When YMn2SnSi in Cmcm is calculated with r2SCAN (remark: doubtful: the cells may be in different spin or electronic states, so their differences needn't come from the stated change), the highest Γ-point phonon frequency of the simulation cell is 355.6 cm⁻¹.